First-principles data

PBEsol run on Sc3SiSe2 (space group Immm) finished: volume = 20 A^3/atom